Simulation summary

DFT-LDA run on RuCuCo2Al4 (I4/mmm), neutral ruthenium vacancy, 32-atom host supercell finished: density of states within about 0.4 eV of the Fermi level = 0.432 states/eV per atom
GGA-PBEsol run on (10-10) Ti6ZnAs2 surface (P-62m), 17.8 Å thin film finished: surface energy = 2.13 J/m²
DFT-LDA run on CrB-type ZrSi, zinc atom occupying a silicon lattice site, 1 out of 12 finished: density of states within about 0.4 eV of the Fermi level = 0.357 states/eV per atom
r²SCAN run on Cs2PtF4Br2 (I4/mmm) finished: volume = 24.2 Å³ per atom
GGA-PBEsol run on NbCo4Ni (F-43m), neutral nickel vacancy, 24-atom supercell, referenced to the pure elements finished: defect formation energy = 2.19 eV
r²SCAN run on YbRh2 (Fd-3m), neutral Rh-on-Yb antisite, 24-atom cell, Yb-rich (remark: doubtful: it includes the strain energy of another functional's geometry) finished: defect formation energy = 4.50 eV
HISS run on Mg3Rh2PdIn3 (P-62m), neutral Mg-on-In antisite, 27-atom cell finished: density of states within about 0.4 eV of the Fermi level = 0.330 states/eV per atom
TM run on Hf2Ir2CoNiAlGa (I212121) (remark: doubtful: it includes the strain energy of another functional's geometry) finished: energy of mixing from Hf2Ir2CoNiAl2 and Hf2Ir2CoNiGa2 in the P-4m2 structure = -2.068 meV/atom
GGA-PBEsol run on Y2RhGa6 (P-3), neutral Rh-on-Ga antisite, 27-atom cell, from the pure elements finished: defect formation energy = -0.52 eV
rVV10 run on SrI2 (R-3m) finished: mean electron mass = 0.60 electron masses
HSE run on AgTl2AsSe4 (P1), lead atom occupying a silver lattice site, 1 out of 4 finished: substitution energy = 0.25 eV
HSE run on BaSbAsO6 (P312), (11-20) surface, 7.7 Å film finished: ionization potential = 7.99 eV
GGA-PBEsol run on TaC (I4/mmm), under -1.6% of biaxial strain in the (001) plane finished: density of states within about 0.4 eV of the Fermi level = 0.301 states/eV per atom
GGA-PBEsol run on Sc7CoBr12 (R-3), selenium atom occupying a bromine lattice site (site 1 of 2), 8.33% Se-doped finished: net spin moment of the cell = 0.999 μB, largest spin moment on one atom = 0.113 μB
r2SCAN+SOC run on Mg2Pt (I4/mcm), (101) surface, 18.9 Å film finished: work function = 3.90 eV
SevenNet-0 (machine-learned potential) run on (10-10) TiNb2C surface (P63/mmc), 5.3 Å thin film finished: surface energy = 2.45 J/m²